First-principles data

1. AlN(0001) with its top Al layer fully capped by NH₂ and NH₃ in a 3:1 ratio, surface Al atom (bonded to 3 N, and to O of the adsorbate; 1.9 Å below the adsorbate-free surface's top heavy atom) beside reacted CO2 (turned into CH2NO2 (with NH2 from the slab, on Al)), coverage = 1.00/nm2: PBEsol ΔSCF on r2SCAN+rVV10 geometries (remark: its lab check passed, but had no case like this; the slab has an unscreened polarization field; the slab's own field lowers the top's lines by roughly 0.55 eV against the substrate's; its calibration, in a metal, may not carry over; other products may be lower) core-level Al 2p3/2 binding energy (from the vacuum level of the adsorbate-free surface, calibrated to one measured line) 77.46 eV
2. monoclinic HfO₂, tin-hydrogen pair (Sn_Hf–Hᵢ), spin state with total moment 1 μB for defect charge -2 and 0 μB for defect charge -3: DD-r2SCAN (remark: one charge is never the lowest (negative U); the pair isn't bound at some charges) mass-weighted displacement ΔQ between the charge states (-2/-3) 3.24 amu^½ Å, largest displacement of an atom between the charge states (-2/-3) 0.44 Å
3. clean, distorted cubic TaN(100) surface, intact adsorbed acetone, coverage = 0.65/nm2: r2SCAN on r2SCAN+rVV10 geometries (remark: the thin slab distorts; the surface is metastable, as it has a lower form) work function with the adsorbate 3.49 eV
4. bixbyite In₂O₃, magnesium-molybdenum pair (Mg_In–Mo_In), charge +1, spin 1/2, on the In site with 6 O at a mean 2.18 Å and the In site with 6 O at a mean 2.19 Å, about C1 symmetry, nucleus: In with 6 O at 2.11 to 2.43 Å, 3.41 Å from the atom with the most spin: HSE06 (remark: the isotropic part lacks core polarization) principal ¹¹⁵In hyperfine value (smallest in size) 35.6 MHz, principal ¹¹⁵In hyperfine value (middle in size) 35.7 MHz, principal ¹¹⁵In hyperfine value (largest in size) 37.4 MHz